formula & space group & method & result \\
\hline
Cs3YNb2O8 & P-3m1 & GGA-PBEsol & C44 12.37 GPa; Γ-point frequency of the computational cell's topmost phonon branch 867.4 cm⁻¹; Poisson's ratio (Voigt–Reuss–Hill average) 0.291; speed of sound (longitudinal, polycrystalline) 3.891 km/s; S-wave velocity of the polycrystalline material 2.111 km/s; θ$_D$ from elastic constants 258.2 K \\
VSi$_5$C$_6$ & P3m1, #156 & PET-OMat-S (machine-learned potential) & C44 90.11 GPa; Poisson's ratio (Voigt–Reuss–Hill average) 0.234; speed of sound (longitudinal, polycrystalline) 10.59 km/s; S-wave velocity of the polycrystalline material 6.238 km/s; θ$_D$ from elastic constants 934.4 K \\